Simulation summary

At the DFT-r2SCAN level, orthorhombic Hg2PbSeTe3Zn (#25) (remark: without LO-TO splitting) shows a top optical phonon of 198 cm-1.